compound, symmetry, system, theory, remark, result
cubic Co, "Fm-3m, #225", "carbon on a lattice site (C_Co), 1/27 substitution", PBEsol, -, density of states within about 0.4 eV of the Fermi energy 1.111 states/eV per atom; spin polarisation in the vicinity of the Fermi level -55.88 %; total magnetization of the cell 39.57 μB; maximum atom-resolved spin moment 1.674 μB
trigonal CoNi2Al3, "P-3m1, #164", -, PBE, -, "density of states within about 0.4 eV of the Fermi energy 0.612 states/eV per atom; basal-plane Drude plasma energy ħω_p 5.434 eV; direction-averaged ρλ 8.256 10⁻¹⁶ Ω m²; in-plane ρ_0 × λ (⊥ c) 8.290 10⁻¹⁶ Ω m²; ρ_0λ along c 8.190 10⁻¹⁶ Ω m²; E_mix (ref. NiAl and CoAl, both Pm-3m) 23.51 meV per atom"
TaSi5C6, P3m1, -, GFN1-xTB (tight binding), -, density of states within about 0.4 eV of the Fermi energy 0.195 states/eV per atom
trigonal Ga2AlPSb2, "P3m1, #156", "arsenic substitutional on antimony (As_Sb) (next to 1 Al and 3 Ga), 1/8 substitution", r²SCAN, -, density of states within about 0.4 eV of the Fermi energy 0.041 states/eV per atom
cubic Sc3TiN4, "Pm-3m, #221", -, LDA, -, density of states within about 0.4 eV of the Fermi energy 0.163 states/eV per atom
AlB2-type YB2, "P6/mmm, #191", -, PBE, -, density of states within about 0.4 eV of the Fermi energy 0.334 states/eV per atom
1T-TiS2, -, "tantalum substitutional on titanium (Ta_Ti), 1/9 substitution", PBE+D3(BJ), doubtful, density of states within about 0.4 eV of the Fermi energy 0.265 states/eV per atom
tetragonal ordered HfGe0.5Si0.5Te, "P-4m2, #115", "vanadium substitutional on hafnium, 1/8 substitution", PBEsol, -, density of states within about 0.4 eV of the Fermi energy 0.292 states/eV per atom